First-principles data

WC predicts that Al2PAs in P-4m2 (-1% (001) biaxial strain) has an electron band mass of 0.29 m₀. PBE+SOC gives antifluorite lithium selenide (+1% (001) biaxial strain) an electron band mass of 0.48 m₀. DFT-PBEsol predicts that K2NiF4-type strontium orthotitanate (-2% (001) biaxial strain) (remark: doubtful) has an electron band mass of 0.56 m₀. PBEsol+SOC predicts that Na2Te in Fm-3m has an electron band mass of 0.20 m₀. DFT (LDA) gives CaF2 in Fm-3m an electron band mass of 0.55 m₀. r2SCAN+rVV10 gives rock-salt calcium sulfide (uniaxial strain ∥ [001]: +2%) (remark: doubtful) an electron band mass of 0.42 m₀. DFT-PBE predicts that GeSi3 in P3m1 has an electron band mass of 0.29 m₀. DFT-PBE gives GeS2 in I-42d (on the lattice of GeSe2) an electron band mass of 0.74 m₀.